DFT results

Compound, Symmetry, System, Method, Remark, Result
bare (001)-oriented monoclinic WO3 surface, -, "ordered monolayer of the thiol C18H38S (R-SH → RS* + H*, R = octadecyl, H* on a surface anion)", r2SCAN+rVV10 on rev-vdW-DF2 geometries, "not checked against measurements; a small difference, which magnifies errors; at one density or more, protons moved, so the layer isn't quite the equation's product", ΔE_rxn per additional molecule for a coverage change from 1.84 to 3.69 nm⁻² (exothermic if negative) -2.5 eV
"Pca2₁ HfO2 with 12.5% Fe on cation sites, compensated by vacancies on 3.12% of O sites", -, "zero pressure, one Hf28Fe4O62 SQS", r2SCAN+rVV10, -, "cell volume per cation 32.94 Å3; mean polar shift of the anions from ideal fluorite positions 0.256 Å; total spin moment of the supercell, FM-initialized 20 μB"
anatase O2Ti, -, "H interstitial, in the lowest-energy configuration along its migration path", DFT (PBEsol), a rival form or path lies close; not checked against measurements, "P_min (q = +1, E_F at VBM), lowest principal value of the elastic dipole tensor P_ij (P > 0 for expansion) 2.1 eV; elastic dipole P_mid (intermediate eigenvalue, positive for outward expansion of the crystal), charge +1, E_F = VBM 3.4 eV; largest principal elastic dipole component, q = +1, Fermi level referenced to and set at the VBM (positive sign for lattice dilation) 4.2 eV"
N substituting for O together with added H near the amorphous SiO2/amorphous InGaZnO4 interface (structural model 2), -, "in the amorphous InGaZnO4, 1.5 Å away from interface 1", HISS, one site in one model; a metastable level in HSE06; the passivant doesn't stay bonded at the defect; a nearby site is lower; a lower state of another sort isn't counted; includes a wider rearrangement of the stack; an unsure charge correction; its depth differs with its charge; the same calculation in HSE06 missed its lab check, +4/+3 CTL referenced to the VBM of amorphous InGaZnO4 1.95 eV
bare tungsten(110), -, "reaction WCl5 → WCl4* + Cl* at a full inhibitor layer of bis(dimethylamino)dimethylsilane (bound by SiMe2(NMe2)2 → SiC4H12N* + C2H6N*; 1.3 per nm²), less one molecule per cell,, 1.48 nm² surface unit cell, gas-phase pressure of 10 Pa", transition-state theory on rev-vdW-DF2//r2SCAN+rVV10, "not checked against measurements; from a constrained structure, not a true saddle; other bonds change too; with estimated vibrations", "common logarithm of the net per-site reaction rate in s⁻¹ at 250 °C, competition from other reactions ignored 4.1; common logarithm of the net per-site reaction rate in s⁻¹ at 400 °C, competition from other reactions ignored 4.0; common logarithm of the net per-site reaction rate in s⁻¹ at 550 °C, competition from other reactions ignored 4.0"
gaseous SiH3O, -, name: siloxy radical, ωB97M-V//ωB97X-D3(BJ), not checked against measurements, ionisation energy (vertical) 11.40 eV; IP_ad (cation rearranges during geometry optimization) 6.13 eV; vertical electron affinity 2.67 eV; anion vertical detachment energy 3.58 eV
gas-phase dissociative electron attachment e⁻ + TiEtCl → TiCl + C2H5⁻, -, -, B2GP-PLYP-D3(BJ)//ωB97X-D3(BJ), not checked against measurements, thermodynamic energy threshold E_thr at 0 K 2.87 eV
IrSi (iridium silicide), No. 62, "randomly distributed Ir_Si substitutional defects, Si-site fraction 12%, overall site fraction 6.0/100", DFT (PBEsol), "a cell changed shape, which a film might not allow", shortest Si–Si distance 2.61 Å; minimum interatomic distance r_min for Si-Ir pairs 2.31 Å; shortest Ir–Ir distance 2.45 Å
amorphous gallium zinc oxide with an atomic Ga:Zn ratio of 1:5, -, "O atom (bonded to 3 Zn; to 4 Zn without the defect; 3.19 Å from the defect) at an O vacancy (charge +2; the missing O was bonded to 4 Zn; nearest metals Zn at 2.4 Å, Zn at 2.5 Å, Zn at 2.5 Å, Zn at 2.7 Å and Zn at 3.6 Å)", LAK on r2SCAN geometries, such values missed their lab check; a learned potential made the glass, C_Q (e²qQ/h) of ¹⁷O 3.32 MHz
isolated neutral Li–Zr diatomic system, -, lowest-energy spin-unrestricted solution found, scalar-relativistic LDA, unlike r2SCAN's, twice the total spin projection (2S_z) at 0.35 Å 1; twice the total spin projection (2S_z) at 1.6 Å 1; twice the total spin projection (2S_z) at 1.8 Å 3; twice the total spin projection (2S_z) at 2 Å 3
Al_Hf in the Ti3AlC(001)/m-HfO2(001)/Ti3AlC(001) stack, -, "2.8 Å from the outermost electrode plane at interface 1, site bonded to 6 O, 7.5×10¹³ cm⁻²", HSE06 hybrid DFT, one site in one model; run without spin, number of electrons transferred from the defect to the electrode (Bader) -0.11; Bader partial charge of Al 2.57 e
amorphous In-Ga-Zn oxide (In:Ga:Zn = 5:1:6), -, "In atom (bonded to 5 O; 3.22 Å from the defect) at interstitial H (charge -1; as a hydroxyl; nearest metals Zn at 2.5 Å, In at 2.6 Å, In at 2.6 Å, Ga at 2.7 Å and Zn at 2.9 Å)", r2SCAN meta-GGA, "not checked against measurements; a learned potential made the glass; it may ionize in a larger cell; metals trap two of the electrons, and in HSE06 such forms are almost never as stable as charge +1; without the cell's charged background, about 0.2 eV higher per unit of positive charge; with the core hole its sign may differ", initial-state ΔBE(In 1s) vs. the In mean in the defect-free film 0.04 eV; initial-state In 1s core-level binding energy shift relative to the same atom in the defect-free structure -0.02 eV
rock-salt MgO supercell with 2 of its 16 Mg atoms replaced by Be, -, "one quasi-random cell, (001) film clamped to the lattice of NbN, space group P1, pseudocubic axes a ≤ b", DFT-LDA, the same calculation in r2SCAN+rVV10 missed its lab check; r2SCAN+rVV10 missed a lab check of how strain shifts anatase's soft mode, soft-mode wavenumber along a 174 cm-1; b-axis soft-mode frequency 149 cm-1; soft TO mode frequency for E ∥ c 511 cm-1; soft-mode dielectric strength normalised to the sum over all polar phonons (E ∥ a) 0.15; relative contribution of the soft mode to the lattice dielectric constant along b 0.13; soft-mode fraction of the ionic dielectric constant along c 0.11
amorphous SiO2 with 4.1 OH/nm², -, "reaction [C4H9O3P]H* + Ru(EtCp)2 → [C4H9O3P]Ru(EtCp)* + EtCpH (Ru(EtCp)2 = bis(ethylcyclopentadienyl)ruthenium) at a full inhibitor layer of butylphosphonic acid (bound by BuPO3H2 + OH* → PC4H10O3* + H2O; 3.4 per nm²), 1.45 nm² surface unit cell, gas-phase pressure of 10 Pa", transition-state theory on HSE06-D3(BJ)//r2SCAN+rVV10, "not checked against measurements; an upper limit; from a constrained structure, not a true saddle; one patch of a glass that a learned potential made; the slab has a lower form; with estimated vibrations", Arrhenius activation energy of the reaction from the adsorbed state at 250 °C 3.21 eV; log10 of the rate constant from the adsorbed state in s⁻¹ at 250 °C -19.8; log10(k_−1/s⁻¹) for the reverse step at 250 °C 1.1; log10 of the probability of reaction per gas-surface collision at 250 °C -31.9
"(0001) surface of fluorinated α-Al2O3, 15.3 bridging fluorine atoms per nm², with a further 4.4 HF per nm² adsorbed", -, surface area of 1.37 nm² per cell, r2SCAN+rVV10, "a rebuilt layer, which a real surface needn't reach", "pre-modification mean Bader charge of surface Al that becomes bonded to 1 added F 2.60 e; Q_Bader (mean, after modification) of surface Al bonded to 1 added F 2.61 e; average length of intact back bonds to F and O before modification, for surface Al that bonds to 1 added F 1.900 Å; ⟨d⟩ after modification (intact back bonds to F and O, surface Al with 1 added F) 1.874 Å"
2H-Se2W, No. 194, Fe interstitial, HSE06 hybrid DFT, a lower state may be missing; this method missed its lab check, lowest stable charge state 0.00 e
amorphous InGaZnO4 (cooled at 3 K/ps), -, "O atom (neighbours Ga at 1.90 Å (which has 4 O), Ga at 1.92 Å (4 O), Zn at 1.98 Å (4 O), In at 2.39 Å (6 O)), defect-free, quenched sample 8", LAK ΔSCF on r2SCAN geometries, not checked against measurements; a learned potential made the glass, oxygen 1s core-level binding energy minus its mean value in the film without defects 0.89 eV
reaction MoCp(CO)2(NO)* → MoCp(CO)(NO)* + CO* on Mo(321) precovered with 1.8 (Cp) per nm², -, in-plane cell area 1.67 nm², harmonic transition-state theory on RPBE//rev-vdW-DF2, "may be too fast, as any rise to the separated fragments isn't counted", "log10 γ (reaction probability per gas-phase collision with the surface, no blocking by the layer, 300 °C) 0.0"
diamond-cubic Ge, No. 227, "substitutional Rh atom, net spin moment: 1 μB for charge 0, 0 μB for charge -1", HISS, "from an extrapolated curve; such barriers missed their lab check, and real ones can be far lower", "classical hole-capture energy barrier from the crossing of the configuration-coordinate curves, initial charge -1 0.22 eV"
a bilayer of WSSe (S-W-Se from the bottom) on MoSSe (S-Mo-Se from the bottom) in AbA CbC stacking, -, "sites lettered from the bottom, anions in capitals, strained to a common lattice", optB86b-vdW, not checked against measurements; sensitive to the choice of valence shells, relative energy with respect to AbA BaB stacking 19.69 meV per unit cell; perpendicular distance between facing atomic planes of neighbouring layers 3.214 Å
electron-impact fragmentation of AsFCl2 gas into the cation AsFCl⁺ and the atomic anion Cl⁻, -, -, PBE0-D3(BJ)//ωB97X-D3(BJ), not checked against measurements, thermodynamic energy threshold E_thr at 0 K 8.66 eV
a-InGaZnO (In:Ga:Zn = 4:2:3), -, "Zn atom (bonded to 4 O; to 5 O without the defect; 2.83 Å from the defect) at an O vacancy holding one H (charge +1; as H on metal; the missing O was bonded to 1 In, 1 Ga and 2 Zn; nearest metals Ga at 1.7 Å, Zn at 2.1 Å, In at 2.5 Å, Zn at 2.8 Å and Zn at 3.5 Å)", LAK on r2SCAN geometries, "such values missed their lab check; a learned potential made the glass; the sign means little, as η is near 1", ⁶⁷Zn quadrupole coupling constant (C_Q) 24.8 MHz
gas-phase reaction SnMe3(OtBu) → SnMe3 + OtBu, -, -, a collision-limit estimate on PBE0-D3(BJ), not checked against measurements, log10 of the upper limit to the high-pressure-limit rate constant (s⁻¹) at 200 °C -17.2; log10 of the upper limit to the high-pressure-limit rate constant (s⁻¹) at 300 °C -10.8; log10 of the upper limit to the high-pressure-limit rate constant (s⁻¹) at 400 °C -6.3
elementary step SiBr3I* → SiBr2I* + Br* on Si-terminated MoSi2(10-11) (hexagonal phase), -, -, RPBE//rev-vdW-DF2, the surface itself rearranges, saddle-point energy with respect to the gaseous reactant 1.10 eV